gaseous ZrCl3(NSi2H6), name: trichloro(disilylamido)zirconium; ωB97M-V//ωB97X-D3(BJ); cation relaxation energy (E$_{relaxed}$ − E$_{neutral}$ geometry) -0.73 eV; energy of the relaxed anion relative to the anion at the neutral geometry -0.65 eV
gaseous SbCl5, name: antimony pentachloride; ωB97M-V//ωB97X-D3(BJ); cation relaxation energy (E$_{relaxed}$ − E$_{neutral}$ geometry) -1.07 eV; energy of the relaxed anion relative to the anion at the neutral geometry -1.07 eV
gaseous PbO, name: lead monoxide; ωB97M-V//ωB97X-D3(BJ); cation relaxation energy (E$_{relaxed}$ − E$_{neutral}$ geometry) -0.37 eV; energy of the relaxed anion relative to the anion at the neutral geometry -0.06 eV
gaseous iPr-amd, name: the neutral radical of the N,N'-diisopropylacetamidinato ligand; ωB97M-V//ωB97X-D3(BJ); cation energy change on optimisation from the neutral molecule's geometry (cation isomerises) -3.26 eV; energy of the relaxed anion relative to the anion at the neutral geometry -0.13 eV
gaseous W(O)Me, name: methyloxotungsten; ωB97M-V//ωB97X-D3(BJ); cation relaxation energy (E$_{relaxed}$ − E$_{neutral}$ geometry) -0.49 eV; energy of the relaxed anion relative to the anion at the neutral geometry -0.01 eV
gaseous CO2, name: carbon dioxide; ωB97M-V//ωB97X-D3(BJ); cation relaxation energy (E$_{relaxed}$ − E$_{neutral}$ geometry) -0.01 eV
gaseous NiH(acac), name: (acetylacetonato)hydridonickel; ωB97M-V//ωB97X-D3(BJ) (remark: spin-contaminated); cation relaxation energy (E$_{relaxed}$ − E$_{neutral}$ geometry) -0.47 eV
gaseous Ge(SiH3)2, name: bis(silyl)germanium; ωB97M-V//ωB97X-D3(BJ); cation relaxation energy (E$_{relaxed}$ − E$_{neutral}$ geometry) -0.79 eV; energy of the relaxed anion relative to the anion at the neutral geometry -0.21 eV
gaseous ZrCp2Cl2, name: dichlorobis(cyclopentadienyl)zirconium; ωB97M-V//ωB97X-D3(BJ); cation relaxation energy (E$_{relaxed}$ − E$_{neutral}$ geometry) -0.26 eV; energy of the relaxed anion relative to the anion at the neutral geometry -0.40 eV
gaseous GeO(OH)2, name: dihydroxooxogermanium; ωB97M-V//ωB97X-D3(BJ); cation relaxation energy (E$_{relaxed}$ − E$_{neutral}$ geometry) -0.43 eV; energy of the relaxed anion relative to the anion at the neutral geometry -1.18 eV
gaseous YCp, name: (cyclopentadienyl)yttrium; ωB97M-V//ωB97X-D3(BJ) (remark: a ground state's spin is unsure); cation relaxation energy (E$_{relaxed}$ − E$_{neutral}$ geometry) -0.06 eV; energy of the relaxed anion relative to the anion at the neutral geometry -0.03 eV
gaseous TiCl3(StBu), name: (tert-butanethiolato)trichlorotitanium; ωB97M-V//ωB97X-D3(BJ) (remark: the ion is at best metastable); cation relaxation energy (E$_{relaxed}$ − E$_{neutral}$ geometry) -0.42 eV